Zn substituting for Al (Zn_Al) in monoclinic In3AlN4 in No. 6 (on 1 of 4 sublattice sites) was studied in r2SCAN+D3(BJ), where its ΔE_sub equals 4.26 eV. Pb substituting for Sb (Pb_Sb) (next to 3 Se and 3 Te) in monoclinic Sb4SeTe5 in No. 12 (on 1 of 12 sublattice sites) was studied in MACE-MPA-0+D3(BJ) (machine-learned potential), where its ΔE_sub equals -0.34 eV. Ge substituting for Si in Mg2SnSiN4 in I-4 (1 in 4) was studied in r2SCAN (remark: doubtful: it includes the strain energy of another functional's geometry), where its ΔE_sub equals 2.49 eV. Within SCAN, Ba substituting for K (Ba_K) in orthorhombic potassium metazirconate in No. 62 (on 1 of 8 sublattice sites) (remark: doubtful: it includes the strain energy of another functional's geometry) is found to have a ΔE_sub of 0.40 eV.